Al3Ir (space group #13) by OFR2 → electronic density of states near the Fermi level (within about 0.2 eV) 0.287 states/eV per atom
MgO (space group Fm-3m), -2% uniaxial strain along [001] by GW (G0W0@HSE06) → calculated electronic band gap 8.29 eV [expt.: unstrained MgO (magnesia, Fm-3m): band gap 7.8 eV]
SnSb2Te4 (space group R-3m), -1% uniaxial strain along [1-100] by LC-ωPBE → calculated direct band gap 3.490 eV
GeLa2MoO8 (space group #82), under biaxial strain of +2.4% in the (001) plane, other dimensions fixed by GGA-PBEsol → lowest optical phonon frequency at Γ (imaginary shown as negative) 82.25 cm^-1, mean electronic dielectric constant ε∞ 4.676, orientationally averaged refractive index in the long-wavelength limit 2.163, Δn (ne − no) -0.054
MoZr3 (space group #71) by SevenNet-0 (machine-learned potential) (remark: doubtful: it relaxed to a cell whose proportions differ from the given one's by over 8%) → formation energy 0.01 eV per atom
AlMoNb2 (space group #131) by PET-OMAD-S (machine-learned potential) → Voigt–Reuss–Hill shear modulus 73.12 GPa, Hill-averaged Young's modulus 191.1 GPa, c11 285.9 GPa, c12 105.2 GPa, c13 102.3 GPa, c33 294.4 GPa
AsCa2O7V (space group #8), -0.5% [100] uniaxial strain by mBEEF → ΔE vs. the undeformed cell 0.127 meV per atom, axial stress under uniaxial loading (tensile positive) -0.663 GPa
Al2Co6InZr3 (space group #71) by PET-OMat-S (machine-learned potential) → Voigt–Reuss–Hill shear modulus 77.42 GPa, Hill-averaged Young's modulus 197.9 GPa, frequency of the highest optical mode at Γ in the computed cell 300.7 cm^-1, excess enthalpy over a mechanical mixture of Fm-3m ZrCo2Al and Fm-3m ZrCo2In 3.733 meV per atom, VRH Poisson's ratio 0.278, longitudinal wave velocity of the polycrystalline aggregate 5.747 km s⁻¹
AuHf2W (space group #123) by PET-OMat-S (machine-learned potential) → formation energy -0.29 eV per atom
AgBa2O6Re (space group #225) by MACE-MPA-0+D3(BJ) (machine-learned potential) → cell volume per atom 15.3 Å3/atom
CaCuGaSr (space group #38) by r²SCAN → electrical resistivity at 300 K 33.6 μΩ cm
O4PtRu (space group #65) by HSE06 (remark: doubtful) → frequency of the highest optical mode at Γ in the computed cell 797.5 cm^-1
AsGa7N2P4 (space group #160) by PET-OMat-S (machine-learned potential) → formation energy -0.23 eV per atom
CdLi2Se4Si (space group #82) by PET-OMat-S+D3(BJ) (machine-learned potential) → formation energy -0.82 eV per atom
AuNd2Si2Zn (space group #187), at 4 gigapascals by LDA (VWN) → electronic density of states near the Fermi level (within about 0.2 eV) 4.078 states/eV per atom, spin polarization near the Fermi level 94.05 %, largest single-site spin moment (m_max) 3.268 μ_B
PbS3Ti (space group #99) by r²SCAN → cell volume per atom 24.5 Å3/atom